DFT-PBEsol predicts that Cu substituting for Zn (site 6 of 6) in 18R-ZnS (R3m) (16.7% Cu) has a unit-cell edge length a of 3.756 Å, a unit-cell edge length c of 55.48 Å, an average of the 4 shortest interatomic distances from the doping site of 2.269 Å and a volumetric strain based on volume per atom of -2.213 %. DFT (r2SCAN) predicts that wurtzite AlN (P63mc) has a unit-cell edge length a of 3.107 Å and a unit-cell edge length c of 4.978 Å. In experiments on it, a = 3.112, c = 4.982 Å (wurtzite). DFT-PBE predicts that tetragonal NaAg$_{3}$Cl$_{2}$Br$_{2}$ (P4mm) has a unit-cell edge length a of 4.059 Å and a unit-cell edge length c of 11.57 Å. rev-vdW-DF2 predicts that the point defect $\mathrm{Cr_{Mo}}$ (next to 6 Se) in hexagonal MoSeTe (P-6m2) (1 in 8) (remark: doubtful) has a unit-cell edge length a of 3.408 Å, a unit-cell edge length c of 13.50 Å, an average of the 6 shortest interatomic distances from the doping site of 2.491 Å and a volumetric strain based on volume per atom of -0.802 %. DFT-PBE gives tetragonal La$_{2}$Pd$_{3}$IrGe$_{4}$ (P4mm) a unit-cell edge length a of 4.419 Å and a unit-cell edge length c of 10.07 Å. PBE+D3(BJ) gives monoclinic ZrSnSe$_{4}$ (P2/m) a unit-cell edge length a of 5.975 Å, a lattice parameter b of 3.773 Å, a unit-cell edge length c of 6.706 Å, a mass density of 5.780 g cm⁻³, a nearest-neighbor distance averaged over all atoms of 2.698 Å and a β (conventional cell) of 92.20 °. DFT-PBEsol gives the point defect $\mathrm{Ga_{Si}}$ in C11b WSi$_{2}$ (1 in 18) a unit-cell edge length a of 3.204 Å, a unit-cell edge length c of 7.858 Å, an average of the 10 shortest interatomic distances from the doping site of 2.638 Å and a volumetric strain based on volume per atom of 0.615 %. DFT-PBEsol gives quartz (SiO$_{2}$) (P3$_{2}$21) a unit-cell edge length a of 4.959 Å and a unit-cell edge length c of 5.452 Å. In experiments on SiO2 (P3221), a = 4.913, c = 5.404 Å (quartz (low, below 573 C)). DFT-PBE gives orthorhombic ordered W$_{0.5}$Mo$_{0.5}$Si$_{2}$ (Cmmm) a unit-cell edge length a of 4.559 Å, a lattice parameter b of 7.870 Å, a unit-cell edge length c of 4.559 Å, a mass density of 7.960 g cm⁻³, a nearest-neighbor distance averaged over all atoms of 2.608 Å and a minimum interatomic distance of 2.598 Å. DFT (r2SCAN) predicts that the point defect $\mathrm{Ge_{In}}$ in tetragonal InBSb$_{2}$ (P-4m2) (1 in 8) has a unit-cell edge length a of 4.089 Å, a unit-cell edge length c of 6.155 Å, an average of the 4 shortest interatomic distances from the doping site of 2.670 Å and a volumetric strain based on volume per atom of -0.859 %. DFT (r2SCAN) gives W3MoGeSi7 (Pm) a unit-cell edge length a of 4.541 Å, a lattice parameter b of 4.563 Å and a unit-cell edge length c of 7.893 Å. DFT (r2SCAN) gives B substituting for C in Nb2CAs MAX phase (P63/mmc) (12.5% B) a unit-cell edge length a of 3.349 Å, a unit-cell edge length c of 11.89 Å, an average of the 6 shortest interatomic distances from the doping site of 2.271 Å and a volumetric strain based on volume per atom of 0.425 %.